[transition-state theory on rev-vdW-DF2//r2SCAN+rVV10 (no better than guessing on published processes)] bare TiN(100) versus amorphous Si3N4 with 4.3 NH2 and 4.3 NH per nm², initial uptake of Co(CO)3(NO) with no inhibitor, precursor at 10 Pa (remark: this method missed its lab check on sticking probabilities; first steps on ideal surfaces, not a film's selectivity; one patch of a glass that a learned potential made; the reference surface relaxed to a lower form; the slab has a lower form; this approach missed its lab check on selectivity; uptake on TiN(100) may be too high): log10 of the uptake rate on TiN(100) over that on Si3N4 (150 °C) = 12.4, log10 of the uptake rate on TiN(100) over that on Si3N4 (250 °C) = 10.8, log10 of the uptake rate on TiN(100) over that on Si3N4 (350 °C) = 9.7